Computed values

Q: What does r²SCAN+rVV10 give for the etch step *IrF3 + *F → IrF4(g) (the Ir is an adatom, and takes F from the terrace) on (111) surface of iridium carrying 1.0 F per nm² on the terrace (surface area of 1.02 nm² per cell) (remark: a structure isn't fully relaxed)?
A: The Ir-F separation at the saddle point (bond formed in the reaction) is 2.12 Å and the lower bound on the magnitude of the transition-state imaginary frequency is 85 cm^-1.